Calculated properties

| crystal | case | theory | remark | kinetic energy retained by the reflected neon [eV] | retained energy fraction of reflected Ne [%] | exit angle of the scattered Ne from the surface normal [deg] | angular deflection of the scattered neon from its initial direction [deg] |
|---|---|---|---|---|---|---|---|
| bare m-HfO$_{2}$($\bar{1}$11) surface | one impact of a neutral 25 eV Ne atom, incident along the normal, aimed at a point 0.1 Å from the highest Hf atom, on a line that passes 1.69 Å from O at the top and 0.10 Å from Hf 0.9 Å below the top, slab at 0 K | r2SCAN molecular dynamics | not checked against measurements; one trajectory, not a mean | 16.27 | 65.1 | 12 | 168 |